| Crystal | Space group | System | Method | Remark | Result |
|---|---|---|---|---|---|
| rhombohedral CdHgZn₂S₄ | R3m | -4.5% strain applied along the [112̄0] axis | HSE06 hybrid DFT | - | a-axis lattice constant 4.008 Å; c 39.89 Å; volumetric mass density 5.314 g/cm³; average nearest-neighbour interatomic distance 2.402 Å; shortest Hg–X distance (X in the first shell) 2.496 Å; longest center-to-vertex distance in the Hg coordination polyhedron 2.528 Å |
| monoclinic CdIn₂GeSbAs₃ | Cm | - | HSE06 hybrid DFT | - | computed minimum vertical band gap 0.282 eV |
| trigonal Mn₂NiPt₉ | P3̄m1 | - | DFT (PBEsol) | - | frequency of the lowest Γ-point optical mode (negative values denote imaginary frequencies) 74.08 cm⁻¹ |
| trigonal Zr₂Cu₄ZnAl | P3̄m1 | - | r2SCAN meta-GGA | - | volume per atom 15 Å³ per atom |
| cubic ordered Ge₀.₁₂₅Si₀.₈₇₅ | P4̄3m | +2.4% strain applied along the [111] axis | r2SCAN meta-GGA | - | a-axis lattice constant 5.495 Å; volumetric mass density 2.695 g/cm³; average nearest-neighbour interatomic distance 2.368 Å; shortest Si–X distance (X in the first shell) 2.363 Å; longest center-to-vertex distance in the Si coordination polyhedron 2.426 Å; strain averaged over the two transverse directions -0.372 % |
| HfZr3Cl8 | R3m | - | BEEF-vdW | - | conduction-band effective mass 0.82 m0 |
| Ca3La4O9 | R32 | - | MACE-MPA-0 (machine-learned potential) | - | heat of formation -3.2 eV per atom |
| tetragonal RhPdCu₆ | P4/mmm | in the unit cell of RhNiCu₆ | r2SCAN meta-GGA | - | e-ph resistivity at room temperature (I ∥ ab) 6.368 μΩ·cm; c-axis resistivity due to electron-phonon scattering at room temperature 5.750 μΩ·cm; e-ph coupling constant 0.199; electron MFP at room temperature 17.02 nm |
| tetragonal Sr₂Ir₂InSi | P4mm | - | PET-OMat-S (machine-learned potential) | - | volume per atom 25 Å³ per atom |
| rhombohedral GaAl₃BSb₅ | R3m | - | r2SCAN+SOC | doubtful: it includes the strain energy of another functional's geometry | heat of formation 0.0 eV per atom |
| CrB-type tantalum monoboride | - | - | HSEsol | - | frequency of the lowest Γ-point optical mode (negative values denote imaginary frequencies) 169.1 cm⁻¹ |
| Sn2Si2CGe3 | Amm2 | -4.5% uniaxial strain along [001] | HSE06 hybrid DFT | doubtful: the k-mesh, or the interpolation on it, may be too coarse | DOS within ~0.2 eV of E_F 0.094 states/eV per atom |
| Cu2AlBSe4 | I-4 | - | SevenNet-l3i5+D3(BJ) (machine-learned potential) | - | heat of formation -0.3 eV per atom |
| tetragonal Pd₂CuSn | I4/mmm | (010)-plane biaxial strain: -3% | TM | doubtful | elastic strain energy 14.86 meV per atom |
| orthorhombic CsAuZnTe₂ | Cmme | - | HSE06 hybrid DFT | - | volumetric mass density 6.008 g/cm³; average nearest-neighbour interatomic distance 2.903 Å; a-axis lattice constant 6.786 Å; lattice constant b 14.71 Å; c 7.201 Å; average distance between Te and its 3 nearest neighbours 2.665 Å |
| orthorhombic Nb₂PdSi₂ | Immm | -0.75% strain applied along the [100] axis | r2SCAN-L | - | volume per atom 15 Å³ per atom |
| tetragonal BeCu₂SiS₄ | I4̄2m | (100)-plane biaxial strain: +3% | r2SCAN meta-GGA | - | computed band-gap energy 1.8 eV |
| monoclinic Ca₅NbO₆ | C2/m | +2.4% strain applied along the [100] axis | PET-OMat-S (machine-learned potential) | - | elastic strain energy 4.243 meV per atom; longitudinal stress in uniaxial tension (+) or compression (−) 4.094 GPa |
| Hf3Cu2 | I4/mmm | at 4 GPa | AM05 | - | computed band-gap energy 0.0 eV |
| 2H-tungsten(IV) sulfide | P6₃/mmc | +2.25% shear, axes [0001] and [11̄00] | optB88-vdW | - | frequency of the lowest Γ-point optical mode (negative values denote imaginary frequencies) 23.96 cm⁻¹ |
| tetragonal CaPdAl₆ | P4/mmm | -2.4% equibiaxial strain in (001), other strain components zero | SG4 | - | DOS within ~0.2 eV of E_F 0.290 states/eV per atom; elastic strain energy 12.49 meV per atom; average in-plane stress (tensile positive) -4.562 GPa |
| Sr3Ca3CoCu2Al3 | Cm | at 2 GPa | PET-OMat-S (machine-learned potential) | - | volume per atom 28 Å³ per atom |
| Ag3PS2Te2 | C2 | - | r2SCAN meta-GGA | - | average P-site bond length (2 nearest neighbors) 2.062 Å |
| Mg3Hf2TiZr3Pd3 | Cmm2 | - | r2SCAN meta-GGA | - | average distance between Ti and its 13 nearest neighbours 3.019 Å |